Crystal; Case; Functional; Remark; Result
Cu (111), bare; "reaction Ru(dmbd)(CO)3 → Ru(dmbd)(CO)2* + CO* (Ru(dmbd)(CO)3 = tricarbonyl(2,3-dimethylbutadiene)ruthenium) at a full inhibitor layer of butanethiol (bound by BuSH → C4H9S* + ½ H2; 6.1 per nm²), less one molecule per cell,, 1.48 nm² surface unit cell"; optB88-vdW//r²SCAN+rVV10; "not checked against measurements; a higher saddle may lie on the way; the inhibitors move aside, over an unknown barrier; the top may be a constrained point on the way into the layer"; apparent barrier (transition state vs. separated reactants) 1.96 eV
amorphous Si3N4 with 4.3 NH2 and 4.3 NH per 100 Å² of surface; "reaction [C6H5S]* + HfCl4 → Cl* + [C6H5S]HfCl3 at a full inhibitor layer of benzenethiol (bound by PhSH + NH2* → C6H5S* + NH3; 3.4 per nm²), 1.16 nm² surface unit cell"; ωB97M-V//r²SCAN+rVV10; "not checked against measurements; its edge-sharing tetrahedra may be unusually reactive; one patch of a glass that a learned potential made; the slab has a lower form"; "apparent barrier (transition state vs. separated reactants) 1.62 eV; ΔE‡ (from the adsorbed state) 2.17 eV; reaction energy to the adsorbed products, relative to the separated reactants 0.19 eV; overall reaction energy, separated reactants to separated products 0.68 eV"
OH-terminated a-WO3 (4.1 OH/nm²) as a model for tungsten native oxide; "reaction O-H* + Hf(NMe2)4 → O-Hf(NMe2)3* + HNMe2 (Hf(NMe2)4 = tetrakis(dimethylamido)hafnium) at a full inhibitor layer of bis(dimethylamino)dimethylsilane (bound by SiMe2(NMe2)2 + 2 H* → SiC4H13N* + C2H7N; 2.0 per nm²), less one molecule per cell,, 1.46 nm² surface unit cell"; HSE06-D3(BJ)//r²SCAN+rVV10; "not checked against measurements; from a constrained structure, not a true saddle; one patch of a glass that a learned potential made; the true top may be higher"; "apparent barrier (transition state vs. separated reactants) -0.02 eV; ΔE‡ (from the adsorbed state) 0.94 eV; increase in TS energy caused by the inhibitor, relative to the uninhibited surface, each at its best site 1.23 eV"
dried amorphous SiO2 surface exposing strained Si sites (free OH density 1.4 nm⁻²); "reaction HfCl4 → HfCl3* + Cl* at a full inhibitor layer of butanethiol (bound by BuSH → C4H9S* + H*; 0.7 per nm²), 1.45 nm² surface unit cell"; HSE06-D3(BJ)//r²SCAN+rVV10; "not checked against measurements; from a constrained structure, not a true saddle; one patch of a glass that a learned potential made; the slab has a lower form"; "apparent barrier (transition state vs. separated reactants) -1.09 eV; ΔE‡ (from the adsorbed state) 0.02 eV; increase in TS energy caused by the inhibitor, relative to the uninhibited surface, each at its best site 0.00 eV"
a-HfO2 with an OH site density of 6.7 sites/nm²; "reaction O-H* + MoCl5 → O-MoCl4* + HCl at a full inhibitor layer of ethanol (bound by EtOH + OH* → C2H5O* + H2O; 5.9 per nm²), less one molecule per cell,, 1.19 nm² surface unit cell"; optB88-vdW//r²SCAN+rVV10; "not checked against measurements; from a constrained structure, not a true saddle; one patch of a glass that a learned potential made"; "apparent barrier (transition state vs. separated reactants) -0.45 eV; increase in TS energy caused by the inhibitor, relative to the uninhibited surface, each at its best site 1.44 eV"
bare Co(0001); "reaction Hf(NMe2)4 → Hf(NMe2)3* + NMe2* (Hf(NMe2)4 = tetrakis(dimethylamido)hafnium) at a full inhibitor layer of ethanol (bound by EtOH → C2H5O* + ½ H2; 5.4 per nm²), less one molecule per cell,, 1.47 nm² cell"; optB88-vdW//r²SCAN+rVV10; "not checked against measurements; an unconfirmed saddle; the reference layer relaxed to a lower form"; "apparent barrier (transition state vs. separated reactants) 1.43 eV; ΔE‡ (from the adsorbed state) 2.26 eV"
Ru (0001), bare; "reaction [C5H6O2]H* + HfCpCl3 → [C5H6O2]Hf(C5H5)Cl2* + HCl (HfCpCl3 = trichloro(cyclopentadienyl)hafnium) at a full inhibitor layer of acetylacetone (enol) (bound by Hacac → C5H7O2* + ½ H2; 2.5 per nm²), 1.57 nm² surface unit cell"; optB88-vdW//r²SCAN+rVV10; "not checked against measurements; from a constrained structure, not a true saddle; the products lie above the transition state"; apparent barrier (transition state vs. separated reactants) -0.13 eV
a-Al2O3 with an OH site density of 7.2 sites/nm²; "reaction MoCl5 → MoCl4* + Cl* at a full inhibitor layer of hexanethiol (bound by HexSH + OH* → C6H13S* + H2O; 4.5 per nm²), 1.11 nm² surface unit cell"; HSE06-D3(BJ)//r²SCAN+rVV10; "not checked against measurements; a higher saddle may lie on the way; a surface atom is drawn up, over an unknown barrier; an unconfirmed saddle; one patch of a glass that a learned potential made; the slab has a lower form"; "apparent barrier (transition state vs. separated reactants) 0.98 eV; increase in TS energy caused by the inhibitor, relative to the uninhibited surface, each at its best site 2.94 eV"
bare Mo(110); "reaction MoCl5 → MoCl4* + Cl* at a full inhibitor layer of diethyl disulfide (bound by Et2S2 → 2 C2H5S*; 2.6 per nm²), less one molecule per cell,, 1.54 nm² cell"; rev-vdW-DF2//r²SCAN+rVV10; "not checked against measurements; an unconfirmed saddle; the inhibitors move aside, over an unknown barrier"; "apparent barrier (transition state vs. separated reactants) -6.07 eV; ΔE‡ (from the adsorbed state) 0.07 eV"
hydrogenated amorphous silicon (a-Si:H) containing 10% hydrogen (H12Si108 supercell); reaction Si-Si + H2 → Si-H + H-Si of one molecule with one Si-Si bond, attack on Si bonded to 4 Si at one representative 2.33 Å bond, displacing Si bonded to 4 Si at 89°, 111° and 134° to the breaking bond; rev-vdW-DF2 on r²SCAN+rVV10 geometries; "barely checked against measurements; a learned potential made the glass; other bonds change too; some cells of the glass have a lower form; probably about 0.2 eV too low, to judge by coupled cluster on molecules"; saddle-point energy (isolated molecule + pristine glass taken as zero) 1.68 eV
W (110), bare; "reaction HfCl4 → HfCl3* + Cl* at a full inhibitor layer of benzenethiol (bound by PhSH → C6H5* + S* + ½ H2; 2.0 per nm²), less one molecule per cell,, 1.48 nm² surface unit cell"; optB88-vdW//r²SCAN+rVV10; not checked against measurements; "apparent barrier (transition state vs. separated reactants) -2.16 eV; ΔE‡ (from the adsorbed state) 0.22 eV; increase in TS energy caused by the inhibitor, relative to the uninhibited surface, each at its best site 0.28 eV; reaction energy to the adsorbed products, relative to the separated reactants -2.61 eV"
bare tetragonal W2N(001), of the β-Mo2N type; reaction H2 → H* + H* (on the surface's metal atoms), 1.46 nm² surface unit cell; optB88-vdW//r²SCAN+rVV10; "r2SCAN+rVV10 missed its lab check on barriers; its electronic state is in doubt; the slab has a lower form"; apparent barrier (transition state vs. separated reactants) -0.55 eV
hydroxylated monoclinic ZrO2(-111), with 4.5 bridging OH per nm²; "reaction O-H* + HfCl4 → O-HfCl3* + HCl at a full inhibitor layer of aniline (bound by aniline + OH* → C6H6N* + H2O; 2.3 per nm²), less one molecule per cell,, 1.33 nm² cell"; HSE06-D3(BJ)//r²SCAN+rVV10; "not checked against measurements; from a constrained structure, not a true saddle; the true top may be higher"; "apparent barrier (transition state vs. separated reactants) -2.28 eV; ΔE‡ (from the adsorbed state) 1.00 eV; increase in TS energy caused by the inhibitor, relative to the uninhibited surface, each at its best site 0.53 eV"
TiN(100) (clean surface); "reaction Ru(EtCp)(dmpd) → Ru(EtCp)* + dmpd* (Ru(EtCp)(dmpd) = (2,4-dimethylpentadienyl)(ethylcyclopentadienyl)ruthenium) at a full inhibitor layer of bis(dimethylamino)dimethylsilane (bound by SiMe2(NMe2)2 → SiC4H12N* + C2H6N*; 1.1 per nm²), less one molecule per cell,, 1.78 nm² surface unit cell"; rev-vdW-DF2//r²SCAN+rVV10; "not checked against measurements; from a constrained structure, not a true saddle"; "apparent barrier (transition state vs. separated reactants) 1.52 eV; increase in TS energy caused by the inhibitor, relative to the uninhibited surface, each at its best site 1.14 eV"
Si27C18O45H54 model of organosilicate glass (SiCOH) with a methyl-to-silicon ratio of 2:3; reaction Si-CH3 + H2O → Si-OH + CH4 of one molecule with one Si-CH3 bond, lowest among the bonds of this kind examined; rev-vdW-DF2 on r²SCAN+rVV10 geometries; "barely checked against measurements; the glass is a bond-switching model; probably about 0.2 eV too low, to judge by coupled cluster on molecules"; saddle-point energy (isolated molecule + pristine glass taken as zero) 1.59 eV